DFT results

Cs3Mo2Cl9 (P63/mmc) was studied in r2SCAN+U+rVV10, where its lattice vibrational free energy at 50 K equals 26 meV per atom, its lattice vibrational free energy at 100 K equals 20 meV per atom, its lattice vibrational free energy at 200 K equals -5 meV per atom, its lattice vibrational free energy at 298 K equals -41 meV per atom, its lattice vibrational free energy at 600 K equals -194 meV per atom and its lattice vibrational free energy at 1000 K equals -457 meV per atom.
Within r2SCAN, Fe1 S6 Ti3 (P-31c) is found to have a lattice vibrational free energy at 50 K of 41 meV per atom, a lattice vibrational free energy at 100 K of 39 meV per atom, a lattice vibrational free energy at 200 K of 25 meV per atom, a lattice vibrational free energy at 298 K of 2 meV per atom, a lattice vibrational free energy at 600 K of -112 meV per atom and a lattice vibrational free energy at 1000 K of -320 meV per atom.
Al2 Mn3 Si3 (P-1) was studied in r2SCAN, where its lattice vibrational free energy at 50 K equals 51 meV per atom, its lattice vibrational free energy at 100 K equals 49 meV per atom, its lattice vibrational free energy at 200 K equals 39 meV per atom, its lattice vibrational free energy at 298 K equals 21 meV per atom, its lattice vibrational free energy at 600 K equals -76 meV per atom and its lattice vibrational free energy at 1000 K equals -262 meV per atom.
Within r2SCAN+rVV10, 2H-WSe2 (P63/mmc) is found to have a lattice vibrational free energy at 50 K of 35 meV per atom, a lattice vibrational free energy at 100 K of 32 meV per atom, a lattice vibrational free energy at 200 K of 16 meV per atom, a lattice vibrational free energy at 298 K of -11 meV per atom, a lattice vibrational free energy at 600 K of -135 meV per atom and a lattice vibrational free energy at 1000 K of -359 meV per atom.
Within r2SCAN+U, Ni3Mo2O8(TeO3) (C2/m) is found to have a lattice vibrational free energy at 50 K of 70 meV per atom, a lattice vibrational free energy at 100 K of 69 meV per atom, a lattice vibrational free energy at 200 K of 60 meV per atom, a lattice vibrational free energy at 298 K of 44 meV per atom, a lattice vibrational free energy at 600 K of -40 meV per atom and a lattice vibrational free energy at 1000 K of -207 meV per atom.
As1 Ga1 S1 Si1 (P3m1) was studied in r2SCAN+rVV10, where its lattice vibrational free energy at 50 K equals 44 meV per atom, its lattice vibrational free energy at 100 K equals 41 meV per atom, its lattice vibrational free energy at 200 K equals 26 meV per atom, its lattice vibrational free energy at 298 K equals 2 meV per atom, its lattice vibrational free energy at 600 K equals -113 meV per atom and its lattice vibrational free energy at 1000 K equals -323 meV per atom.
ordered In0.25Al0.75N (Cm) was studied in r2SCAN, where its lattice vibrational free energy at 50 K equals 88 meV per atom, its lattice vibrational free energy at 100 K equals 87 meV per atom, its lattice vibrational free energy at 200 K equals 82 meV per atom, its lattice vibrational free energy at 298 K equals 71 meV per atom, its lattice vibrational free energy at 600 K equals 8 meV per atom and its lattice vibrational free energy at 1000 K equals -129 meV per atom.
Within r2SCAN, MgGa2TeO6 (C2/c) is found to have a lattice vibrational free energy at 50 K of 69 meV per atom, a lattice vibrational free energy at 100 K of 67 meV per atom, a lattice vibrational free energy at 200 K of 59 meV per atom, a lattice vibrational free energy at 298 K of 43 meV per atom, a lattice vibrational free energy at 600 K of -41 meV per atom and a lattice vibrational free energy at 1000 K of -207 meV per atom.